Calculated properties

[rev-vdW-DF2] BaRh2GeAs [I4mm]: density of states N(E) averaged over approximately EF ± 0.2 eV = 0.458 states/eV per atom, modulus of rigidity (Hill average) = 38.36 GPa, polycrystalline Young's modulus (Hill) = 98.19 GPa, elastic stiffness constant C11 = 144.7 GPa, elastic stiffness constant C12 = 58.69 GPa, elastic stiffness constant C13 = 52.96 GPa
[DFT (PBEsol)] La-Cd-Ga compound La₄Cd₃Ga [R-3m]: density of states N(E) averaged over approximately EF ± 0.2 eV = 1.237 states/eV per atom, modulus of rigidity (Hill average) = 18.48 GPa, polycrystalline Young's modulus (Hill) = 49.51 GPa, elastic stiffness constant C11 = 87.34 GPa, elastic stiffness constant C12 = 38.98 GPa, elastic stiffness constant C13 = 28.58 GPa
[BLYP] Co2SnGe2 [P-3m1]: density of states N(E) averaged over approximately EF ± 0.2 eV = 0.741 states/eV per atom
[DFT-LDA] NbCrN [P4/nmm], +2% uniaxial strain along [001], other dimensions held: density of states N(E) averaged over approximately EF ± 0.2 eV = 0.366 states/eV per atom, elastic strain energy = 6.977 meV/atom, stress along the uniaxial loading direction (positive for tension) = 10.46 GPa
[DFT-LDA] CaMgZnAl [F-43m], at 6 GPa: density of states N(E) averaged over approximately EF ± 0.2 eV = 0.280 states/eV per atom, ⟨vF⟩ = 9.355 10⁵ m/s
[r2SCAN meta-GGA] Y2RuTe [R-3m]: density of states N(E) averaged over approximately EF ± 0.2 eV = 0.455 states/eV per atom
[HISS] Au2In3Sb [P-4m2]: density of states N(E) averaged over approximately EF ± 0.2 eV = 0.291 states/eV per atom
[DFT (PBEsol)] Sr-Tl compound SrTl [Pm-3m]: density of states N(E) averaged over approximately EF ± 0.2 eV = 0.567 states/eV per atom, ⟨vF⟩ = 7.775 10⁵ m/s, modulus of rigidity (Hill average) = 17.62 GPa, polycrystalline Young's modulus (Hill) = 44.19 GPa, elastic stiffness constant C11 = 42.66 GPa, elastic stiffness constant C12 = 23.56 GPa
[DFT (PBEsol)] PtPd2In3 [P4/mmm]: density of states N(E) averaged over approximately EF ± 0.2 eV = 0.369 states/eV per atom, modulus of rigidity (Hill average) = 29.68 GPa, polycrystalline Young's modulus (Hill) = 83.35 GPa, elastic stiffness constant C11 = 162.2 GPa, elastic stiffness constant C12 = 137.2 GPa, elastic stiffness constant C13 = 135.8 GPa
[r2SCAN+SOC] palladium copper antimonide (PdCuSb₂) [P-3m1]: density of states N(E) averaged over approximately EF ± 0.2 eV = 0.400 states/eV per atom
[DFT (PBEsol)] Nb-Mo-Al compound NbMo₃Al₄ [Pm]: density of states N(E) averaged over approximately EF ± 0.2 eV = 0.518 states/eV per atom, modulus of rigidity (Hill average) = 60.56 GPa, polycrystalline Young's modulus (Hill) = 162.6 GPa, νH = 0.343, polycrystalline P-wave velocity = 6.182 km s⁻¹, transverse acoustic velocity vT in polycrystalline form = 3.026 km s⁻¹
[rev-vdW-DF2] Ta-Nb-Mo compound TaNb₂Mo₅ [I4/mmm], -1.5% isotropic strain within the (001) plane: density of states N(E) averaged over approximately EF ± 0.2 eV = 0.546 states/eV per atom, elastic strain energy = 10.52 meV/atom, average in-plane normal stress (+ tensile, − compressive) = -7.015 GPa
[WC] HfTiMnRu [P4mm]: density of states N(E) averaged over approximately EF ± 0.2 eV = 0.642 states/eV per atom, ⟨vF⟩ = 4.150 10⁵ m/s, spin polarisation of the electronic states near the Fermi level = -48.35 %, largest single-site spin moment (m_max) = 0.749 Bohr magnetons
[DFT-LDA] Ta-Pd-Au compound Ta₄Pd₅Au [Cmmm]: density of states N(E) averaged over approximately EF ± 0.2 eV = 0.616 states/eV per atom
[r2SCAN+rVV10] yttrium gold oxide (Y₂AuO₂) [I4/mmm]: density of states N(E) averaged over approximately EF ± 0.2 eV = 0.173 states/eV per atom
[HSE06 hybrid DFT] hafnium tantalum niobium carbide (Hf₂TaNbC₄) [Pmm2]: density of states N(E) averaged over approximately EF ± 0.2 eV = 0.237 states/eV per atom
[mBEEF] strontium zinc phosphide (SrZn₂P₄) [I4/mmm]: density of states N(E) averaged over approximately EF ± 0.2 eV = 0.261 states/eV per atom
[DFT (PBEsol)] Cu7Si [Fm-3m], -1% uniaxial strain along [110]: density of states N(E) averaged over approximately EF ± 0.2 eV = 0.276 states/eV per atom, elastic strain energy = 0.693 meV/atom, stress along the uniaxial loading direction (positive for tension) = -1.953 GPa
[r2SCAN+SOC] Ti3Pt4 [I4/mmm], -0.8% uniaxial strain along [100]: density of states N(E) averaged over approximately EF ± 0.2 eV = 0.714 states/eV per atom
[DFT (PBEsol)] niobium germanide (NbGe) [P6₃/mmc]: density of states N(E) averaged over approximately EF ± 0.2 eV = 0.905 states/eV per atom, ⟨vF⟩ = 4.476 10⁵ m/s, direction-averaged ωp = 5.796 eV, intraband plasma frequency ωp (E ∥ ab) = 5.305 eV, unscreened plasma frequency along c = 6.670 eV, bulk resistivity × MFP, directional mean = 7.667 10⁻¹⁶ Ω m²
[r2SCAN meta-GGA] Hf-Zr-Cu compound Hf₄ZrCu [P4/mmm]: density of states N(E) averaged over approximately EF ± 0.2 eV = 1.000 states/eV per atom, direction-averaged ωp = 3.768 eV, intraband plasma frequency ωp (E ∥ ab) = 4.048 eV, unscreened plasma frequency along c = 3.134 eV, bulk resistivity × MFP, directional mean = 12.69 10⁻¹⁶ Ω m², in-plane ρ0 × λ (⊥ c) = 10.89 10⁻¹⁶ Ω m²
[DFT (PBEsol)] B2 InPd, -2% isotropic strain within the (111) plane: density of states N(E) averaged over approximately EF ± 0.2 eV = 0.335 states/eV per atom, ⟨vF⟩ = 10.36 10⁵ m/s, elastic strain energy = 9.960 meV/atom, average in-plane normal stress (+ tensile, − compressive) = -4.743 GPa
[r2SCAN meta-GGA] VTiCN [I41md]: density of states N(E) averaged over approximately EF ± 0.2 eV = 0.483 states/eV per atom
[HSE06+D3(BJ)] ZrTiSe2Te2 [P3m1]: density of states N(E) averaged over approximately EF ± 0.2 eV = 0.206 states/eV per atom, modulus of rigidity (Hill average) = 28.89 GPa, polycrystalline Young's modulus (Hill) = 69.54 GPa, elastic stiffness constant C11 = 96.76 GPa, elastic stiffness constant C12 = 18.35 GPa, elastic stiffness constant C13 = 18.65 GPa